Computed values

According to r2SCAN, CaLu2O4 (Cmcm) has an electronic dielectric permittivity εel (r2SCAN meta-GGA) of 3.94.
At the r2SCAN level, tetragonal ordered MgSn0.5Ge0.5P2 (No. 82) shows an electronic dielectric permittivity εel (r2SCAN meta-GGA) of 8.28.